With MN15, we obtain for Bi2Cu2S4SeSr2Te (space group Amm2) (remark: doubtful: it includes the strain energy of another functional's geometry) a mixing enthalpy with respect to Cmcm SrBiCuS2Se and Cmcm SrBiCuS2Te of 5.026 meV atom⁻¹.